First-principles data

compound & theory & valence offset (film less substrate) [eV] & conduction offset (film less substrate) [eV] \\
\hline
NaBr(100) (Fm-3m) grown on CsF(100) (Fm-3m), lattice match 2 & r2SCAN+rVV10 with HSE06 band edges & 0.658 & -1.35 \\
Ba2PCl(10-14)/BaNiO3(11-20) heterojunction, lattice match 2 & r2SCAN+rVV10 with HSE06 band edges & 2.00 & 0.614 \\
P$_{2}$O$_{5}$(100) (Pnma) grown on Ge(110) (Fd-3m) & r2SCAN+rVV10 with HSE06 band edges & -6.31 & 0.622 \\
GaN(11-20) (P6$_{3}$mc) grown on CaNb$_{2}$O$_{6}$(100) (Pbcn) & r2SCAN+rVV10 with HSE06 band edges & 1.24 & -0.845 \\